## Al at the coincidence interface of Mo(110) with N-terminated WC-type TaN(0001), most stable site, one solute atom per 1.05 nm², matched at 15:14 surface cells, rotated by 0.4°, TaN strained by 1.4% and -0.7%
r2SCAN results
remark: an idealized interface, with no sites tried inside the TaN
minimum Al-Mo distance from the solute: 2.69 Å
Bader charge on the Al solute atom: 1.04 e
Hirshfeld-projected local moment on the Al impurity atom: 0.00 μ_B
Voronoi volume of the Al solute: 16.2 Å3